* amorphous InGaZnO4 (cooled at 270 K/ps), Ga atom (bonded to 4 O at 1.83 to 1.88 Å), defect-free, quenched sample 2: LAK on r2SCAN geometries (remark: such values missed their lab check; a learned potential made the glass) gallium-71 quadrupolar coupling C_Q -9.2 MHz
* Ga₂O₃ with an amorphous structure, Ga atom (bonded to 4 O at 1.81 to 1.89 Å), sample 1, generated by quenching, no defect introduced: r2SCAN with semicore states (remark: such values missed their lab check; a learned potential made the glass) gallium-71 quadrupolar coupling C_Q 20.8 MHz
* amorphous In-Ga-Zn oxide (In:Ga:Zn = 1:4:1), Ga atom (bonded to 4 O at 1.82 to 1.88 Å), defect-free, quenched sample 1: r2SCAN with semicore states (remark: such values missed their lab check; a learned potential made the glass) gallium-71 quadrupolar coupling C_Q 19.7 MHz